Compound & Symmetry & System & Method & Remark & Defect formation enthalpy ΔH$_f$ [eV] \\
\hline
Sr$_2$CoAuN & P4/mmm, #123 & neutral Co vacancy defect, 30-atom cell, from the pure elements & PET-OMat-S (machine-learned potential) & - & 1.65 \\
InAl5As5Sb & Cm & neutral As vacancy (site 2 of 5), 36-atom cell, from the pure elements & DFT (LDA) & doubtful: it includes the strain energy of another functional's geometry & 3.34 \\
TaTi$_4$C$_5$ & I4/m, #87 & neutral Ti vacancy defect, 30-atom cell, from the pure elements & BEEF-vdW & doubtful: it includes the strain energy of another functional's geometry & 7.68 \\
Zr$_2$Ti$_3$Al & P$\bar{6}$2c, #190 & neutral Ti interstitial, 36-atom cell, from the pure elements & PET-OMat-S (machine-learned potential) & - & 2.58 \\
AlNbO$_4$ & C2/c, #15 & neutral Nb on the Al site, 24-atom cell, from the pure elements & DFT-r2SCAN & - & 2.84 \\
Ti2Pt9Ge & P4/mmm & neutral Pt vacancy (site 1 of 4), 24-atom cell, from the pure elements & DFT-PBEsol & - & 0.91 \\
LaPdNiSb2 & P4/nmm & neutral Sb-on-Pd antisite, 30-atom cell, from the pure elements & DFT-PBEsol & - & 2.36 \\
BaFeCoP$_2$ & I$\bar{4}$m2, #119 & neutral Fe on the Co site, 25-atom cell, from the pure elements & vdW-DF-cx & doubtful: it includes the strain energy of another functional's geometry & 0.08 \\
CsNiBr$_3$ & P6$_3$/mmc, #194 & neutral H in an interstitial position, 30-atom cell, from the pure elements & PET-OMat-S (machine-learned potential) & - & 0.66 \\
VMn$_3$Te$_8$ & - & neutral vanadium on the Te site (next to 3 Mn) in a sheet, 36-atom cell, from the pure elements & MACE-MPA-0 (machine-learned potential) & - & 2.05 \\
RbBe$_2$F$_5$ & C2, #5 & neutral H in an interstitial position, 32-atom cell, from the pure elements & DFT-r2SCAN & - & 2.49 \\
Ti5Ir3 & P63/mcm & neutral H interstitial, 32-atom cell, from the pure elements & BLYP & doubtful: it includes the strain energy of another functional's geometry & -0.58 \\
Zr$_6$CoAs$_2$ & P31m, #157 & neutral Zr vacancy defect (13-fold site), 27-atom cell, from the pure elements & DFT-HSE06 & doubtful: it includes the strain energy of another functional's geometry & 3.30 \\
InGa$_2$AlAs$_4$ & I$\bar{4}$, #82 & neutral Ga vacancy defect (site 1 of 2), 32-atom cell, from the pure elements & DFT-HSE06 & doubtful: it includes the strain energy of another functional's geometry & 4.31 \\
HfPd$_2$Ag & P4/mmm, #123 & neutral Ag on the Hf site, 32-atom cell, from the pure elements & optB88-vdW & doubtful: it includes the strain energy of another functional's geometry & 1.44 \\
Ta$_2$MoN$_3$ & P$\bar{6}$m2, #187 & neutral Mo on the Ta site, 24-atom cell, from the pure elements & revTPSS & doubtful: it includes the strain energy of another functional's geometry & 1.47 \\
Ba$_3$Sc$_2$WO$_9$ & P$\bar{3}$m1, #164 & neutral Sc vacancy defect, 30-atom cell, from the pure elements & DFT-r2SCAN & - & 14.03 \\
MoIr$_2$Co & Amm2, #38 & neutral Ir vacancy defect (site 2 of 3), 32-atom cell, from the pure elements & DFT-r2SCAN & doubtful & 2.91 \\
WCu$_4$ & Pm, #6 & neutral O in an interstitial position, 30-atom cell, Cu-rich & DFT-PBEsol & - & -2.15 \\
Cu2ZnSiSSe3 & P1 & neutral Se vacancy (site 1 of 2), 40-atom cell, from the pure elements & r2SCAN+SOC & doubtful: it includes the strain energy of another functional's geometry & 3.02 \\
Hf3MnN & Cmcm & neutral Mn vacancy, 30-atom cell, from the pure elements & optPBE-vdW & doubtful: it includes the strain energy of another functional's geometry & 1.33 \\
CdZn$_5$Te$_6$ & P3m1, #156 & neutral Zn vacancy defect (site 5 of 5), 36-atom cell, from the pure elements & DFT-HSE06 & doubtful: it includes the strain energy of another functional's geometry & 3.27 \\
Ba2Pd6SiAs & R-3m & neutral Si-on-Pd antisite, 30-atom cell, from the pure elements & DFT-PBEsol & - & 0.75 \\
Hg$_3$Zn$_3$SeTe$_5$ & Pm, #6 & neutral Hg on the Zn site (site 2 of 3), 24-atom cell, from the pure elements & DFT-PBEsol & - & 0.63 \\
Ba$_5$Au$_2$Ga & I4/mcm, #140 & neutral Au on the Ga site, 32-atom cell, from the pure elements & SevenNet-l3i5 (machine-learned potential) & - & -0.49 \\
SnSiO$_4$ & Cmmm, #65 & neutral F in an interstitial position, 24-atom cell, from the pure elements & DFT-HSE06 & doubtful: it includes the strain energy of another functional's geometry & 1.42 \\
NaP2S6Y & P-1, triclinic & neutral phosphorus vacancy (site 1 of 2), 40-atom cell, μi = μi(pure element) & DFT (LDA) & doubtful: it includes the strain energy of another functional's geometry & 3.25 \\
PtAu$_2$Zn & I$\bar{4}$m2, #119 & neutral Pt on the Au site (site 2 of 2), 32-atom cell, from the pure elements & WC & doubtful: it includes the strain energy of another functional's geometry & -0.06 \\
Sn$_3$Ge$_2$ & I$\bar{4}$m2, #119 & neutral Sn interstitial, 30-atom cell, Sn-rich & GAM & doubtful: it includes the strain energy of another functional's geometry & 3.04 \\
Sr$_2$Cu$_4$ZnSi$_3$ & P$\bar{4}$m2, #115 & neutral Sr interstitial, 30-atom cell, from the pure elements & DFT-HSE06 & doubtful: it includes the strain energy of another functional's geometry & 4.43 \\
TiMoNi$_2$Al$_4$ & Pmm2, #25 & neutral Ni vacancy defect (next to 6 Al, 4 Ni and 2 Ti), 32-atom cell, from the pure elements & DFT-PBEsol & - & 1.38 \\
Y$_4$AlS$_3$ & Cmmm, #65 & neutral Al vacancy defect, 32-atom cell, from the pure elements & MACE-MPA-0 (machine-learned potential) & - & 0.56 \\